First-principles data

* wurtzite Al₀.₆₇Sc₀.₃₃N with 8.33% La on the cation sublattice, (0001)-oriented film at +3% biaxial strain, single Al₂₈Sc₁₆La₄N₄₈ special quasirandom structure: r2SCAN+rVV10 CN_eff(Al) 3.9, average bond length of Al 1.940 angstrom, CN_eff(Sc) 4.2, average bond length of Sc 2.123 angstrom, CN_eff(La) 4.3, average bond length of La 2.373 angstrom
* rocksalt (RS) Al₀.₆₇Sc₀.₃₃N supercell with substitutional doping of 2.08 Mg per 100 cations and 2.08 O per 100 anions, cell and ions relaxed to zero stress, single Al₃₁Sc₁₆MgN₄₇O SQS cell: r2SCAN+rVV10 CN_eff(Al) 5.8, average bond length of Al 2.066 angstrom, CN_eff(Sc) 5.9, average bond length of Sc 2.162 angstrom, CN_eff(Mg) 5.8, average bond length of Mg 2.144 angstrom
* calcium- and zirconium-codoped wurtzite Al₀.₇₅Sc₀.₂₅N, with 2.08% and 2.08% of cation sites occupied, respectively, cell and ions relaxed to zero stress, single Al₃₄Sc₁₂ZrCaN₄₈ SQS cell: r2SCAN+rVV10 CN_eff(Al) 4.0, average bond length of Al 1.904 angstrom, CN_eff(Sc) 4.0, average bond length of Sc 2.077 angstrom, CN_eff(Ca) 4.0, average bond length of Ca 2.236 angstrom
* layered hexagonal phase of Al₀.₆₇Sc₀.₃₃N with a lutetium cation fraction of 4.17%, constrained to stay flat, cell and ions relaxed to zero stress, single Al₃₀Sc₁₆Lu₂N₄₈ SQS cell: r2SCAN+rVV10 CN_eff(Al) 4.5, average bond length of Al 1.980 angstrom, CN_eff(Sc) 4.8, average bond length of Sc 2.116 angstrom, CN_eff(Lu) 4.9, average bond length of Lu 2.176 angstrom
* layered h-AlN (constrained flat) with 16.7% In on the cation sublattice and the dopants successively filling adjacent c-planes, Al₄₀In₈N₄₈ cell at its equilibrium lattice parameters: r2SCAN+rVV10 CN_eff(Al) 4.5, average bond length of Al 1.964 angstrom, CN_eff(In) 4.2, average bond length of In 2.074 angstrom, CN_eff(N) 4.3, average bond length of N 1.976 angstrom
* wurtzite Al₀.₇₅Sc₀.₂₅N with 16.7% Y on the cation sublattice, (0001)-oriented film at +1% biaxial strain, single Al₂₈Sc₁₂Y₈N₄₈ special quasirandom structure: r2SCAN+rVV10 CN_eff(Al) 3.9, average bond length of Al 1.923 angstrom, CN_eff(Y) 4.1, average bond length of Y 2.229 angstrom, CN_eff(Sc) 4.0, average bond length of Sc 2.106 angstrom
* tetragonal polymorph of Hf₀.₅Zr₀.₅O₂ (P42/nmc) with 6.25% of its cation sites taken by Al and 6.25% by Ta, cell and ions relaxed to zero stress, single Hf₁₄Zr₁₄Al₂Ta₂O₆₄ SQS cell: r2SCAN+rVV10 (remark: the tetragonal cell is distorted, and is tetragonal only on average) CN_eff(Al) 4.0, average bond length of Al 1.805 angstrom, CN_eff(Hf) 6.4, average bond length of Hf 2.125 angstrom, CN_eff(Zr) 6.1, average bond length of Zr 2.121 angstrom
* Ca/O co-substituted wurtzite Al₀.₆₇Sc₀.₃₃N (8.33% of cation sites Ca, 8.33% of anion sites O), cell and ions relaxed to zero stress, single Al₂₈Sc₁₆Ca₄N₄₄O₄ SQS cell: r2SCAN+rVV10 CN_eff(Al) 4.0, average bond length of Al 1.908 angstrom, CN_eff(Sc) 4.0, average bond length of Sc 2.080 angstrom, CN_eff(Ca) 4.2, average bond length of Ca 2.255 angstrom
* magnesium- and tantalum-codoped wurtzite AlN, with 25% and 12.5% of cation sites occupied, respectively, (0001)-oriented film at +3% biaxial strain, single Al₃₀Mg₁₂Ta₆N₄₈ special quasirandom structure: r2SCAN+rVV10 CN_eff(Al) 3.8, average bond length of Al 1.917 angstrom, CN_eff(Ta) 4.0, average bond length of Ta 1.964 angstrom, CN_eff(Mg) 3.9, average bond length of Mg 2.070 angstrom
* AlN, layered hexagonal, buckling suppressed by constraint, cation-site dopants Mg (8.33%) and Zr (8.33%), cell and ions relaxed to zero stress, single Al₄₀Mg₄Zr₄N₄₈ SQS cell: r2SCAN+rVV10 CN_eff(Al) 4.5, average bond length of Al 1.952 angstrom, CN_eff(Mg) 4.9, average bond length of Mg 2.083 angstrom, CN_eff(Zr) 4.8, average bond length of Zr 2.088 angstrom
* zincblende AlN with 25% Lu cation substitution, cell and ions relaxed to zero stress, single Al₃₆Lu₁₂N₄₈ SQS cell: r2SCAN+rVV10 CN_eff(Al) 4.0, average bond length of Al 1.914 angstrom, CN_eff(Lu) 4.0, average bond length of Lu 2.151 angstrom, CN_eff(N) 3.7, average bond length of N 1.944 angstrom
* antipolar orthorhombic Pbca ZrO₂ with an aluminum cation fraction of 6.25% and a compensating oxygen-vacancy concentration of 1.56% of O sites, +2% biaxial strain relative to the polar phase's (111) plane, lowest-energy orientation for this phase, one Zr₃₀Al₂O₆₃ SQS cell: r2SCAN+rVV10 CN_eff(Al) 4.7, average bond length of Al 1.914 angstrom, CN_eff(Zr) 6.7, average bond length of Zr 2.157 angstrom, CN_eff(O) 3.3, average bond length of O 2.138 angstrom
* magnesium- and zirconium-codoped wurtzite AlN, with 16.7% and 16.7% of cation sites occupied, respectively, (0001)-oriented film at -3% biaxial strain, single Al₃₂Mg₈Zr₈N₄₈ special quasirandom structure: r2SCAN+rVV10 CN_eff(Al) 3.9, average bond length of Al 1.881 angstrom, CN_eff(Mg) 3.9, average bond length of Mg 2.033 angstrom, CN_eff(Zr) 3.9, average bond length of Zr 2.042 angstrom
* Ca/V co-doped zinc-blende AlN (25% Ca and 12.5% V, as fractions of cation sites), cell and ions relaxed to zero stress, single Al₃₀Ca₁₂V₆N₄₈ SQS cell: r2SCAN+rVV10 CN_eff(Al) 3.8, average bond length of Al 1.900 angstrom, CN_eff(V) 3.6, average bond length of V 1.814 angstrom, CN_eff(Ca) 3.9, average bond length of Ca 2.286 angstrom
* aluminum-doped tetragonal HfO₂ (space group P42/nmc) with Al on 6.25% of its cation sites and compensating vacancies on 1.56% of its O sites, +1% biaxial strain relative to the polar phase's (001) plane, lowest-energy orientation for this phase, one Hf₃₀Al₂O₆₃ SQS cell: r2SCAN+rVV10 (remark: the tetragonal cell is distorted, and is tetragonal only on average) CN_eff(Al) 4.0, average bond length of Al 1.795 angstrom, CN_eff(Hf) 6.3, average bond length of Hf 2.126 angstrom, CN_eff(O) 3.1, average bond length of O 2.099 angstrom
* zinc blende Al0.67Sc0.33N with Zn on 18.8% of the cation sites and compensating vacancies on 6.25% of the N sites, stress-free, one quasi-random Al23Sc16Zn9N45 cell: r2SCAN+rVV10 CN_eff(Al) 3.8, average bond length of Al 1.898 angstrom, CN_eff(Sc) 3.9, average bond length of Sc 2.072 angstrom, CN_eff(Zn) 3.2, average bond length of Zn 1.967 angstrom
* layered hexagonal (held flat) AlN with B on 8.33% of the cation sites, with the dopants filling adjacent basal planes in turn, stress-free, Al44B4N48 cell: r2SCAN+rVV10 CN_eff(Al) 4.4, average bond length of Al 1.923 angstrom, CN_eff(B) 3.1, average bond length of B 1.580 angstrom, CN_eff(N) 3.9, average bond length of N 1.864 angstrom
* layered hexagonal phase of AlN with a dysprosium cation fraction of 8.33%, constrained to stay flat, cell and ions relaxed to zero stress, single Al₄₄Dy₄N₄₈ SQS cell: r2SCAN+rVV10 CN_eff(Al) 4.5, average bond length of Al 1.953 angstrom, CN_eff(Dy) 4.9, average bond length of Dy 2.211 angstrom, CN_eff(N) 4.4, average bond length of N 1.963 angstrom
* charge-compensated wurtzite Al₀.₇₅Sc₀.₂₅N with 2.08% of the cation sites and 2.08% of the N sites vacant, cell and ions relaxed to zero stress, single Al₃₅Sc₁₂N₄₇ SQS cell: r2SCAN+rVV10 CN_eff(Al) 3.9, average bond length of Al 1.895 angstrom, CN_eff(Sc) 4.0, average bond length of Sc 2.081 angstrom, CN_eff(N) 3.7, average bond length of N 1.924 angstrom
* Ca/Hf co-doped zinc-blende AlN (12.5% Ca and 12.5% Hf, as fractions of cation sites), cell and ions relaxed to zero stress, single Al₃₆Ca₆Hf₆N₄₈ SQS cell: r2SCAN+rVV10 CN_eff(Al) 3.9, average bond length of Al 1.911 angstrom, CN_eff(Hf) 4.0, average bond length of Hf 2.038 angstrom, CN_eff(Ca) 4.0, average bond length of Ca 2.258 angstrom
* aluminum-doped tetragonal Hf₀.₅Zr₀.₅O₂ (space group P42/nmc) with Al on 6.25% of its cation sites and compensating vacancies on 1.56% of its O sites, -3% biaxial strain relative to the polar phase's (001) plane, lowest-energy orientation for this phase, one Hf₁₅Zr₁₅Al₂O₆₃ SQS cell: r2SCAN+rVV10 (remark: the tetragonal cell is distorted, and is tetragonal only on average) CN_eff(Al) 4.0, average bond length of Al 1.787 angstrom, CN_eff(Hf) 6.2, average bond length of Hf 2.100 angstrom, CN_eff(Zr) 6.5, average bond length of Zr 2.129 angstrom
* layered hexagonal (held flat) Al0.75Sc0.25N with B on 8.33% of the cation sites, stress-free, one quasi-random Al32Sc12B4N48 cell: r2SCAN+rVV10 CN_eff(Al) 4.2, average bond length of Al 1.941 angstrom, CN_eff(B) 3.0, average bond length of B 1.525 angstrom, CN_eff(Sc) 4.7, average bond length of Sc 2.103 angstrom
* Zn/W co-doped zinc-blende AlN (25% Zn and 8.33% W, as fractions of cation sites), cell and ions relaxed to zero stress, single Al₃₂Zn₁₂W₄N₄₈ SQS cell: r2SCAN+rVV10 CN_eff(Al) 3.9, average bond length of Al 1.889 angstrom, CN_eff(Zn) 3.7, average bond length of Zn 2.008 angstrom, CN_eff(W) 4.0, average bond length of W 1.870 angstrom
* halite-type Al₀.₆₇Sc₀.₃₃N with gadolinium replacing 4.17% of the host cations, cell and ions relaxed to zero stress, single Al₃₀Sc₁₆Gd₂N₄₈ SQS cell: r2SCAN+rVV10 CN_eff(Al) 5.8, average bond length of Al 2.083 angstrom, CN_eff(Sc) 5.9, average bond length of Sc 2.174 angstrom, CN_eff(Gd) 5.9, average bond length of Gd 2.263 angstrom